First-principles data

When type-a potassium copper fluoride (absolute temperature 300 K) is calculated with r2SCAN meta-GGA, the a-axis lattice thermal conductivity is 1.7 W/m-K, the κL,b is 1.7 W/m-K and the lattice thermal conductivity along the c axis is 2.6 W/m-K.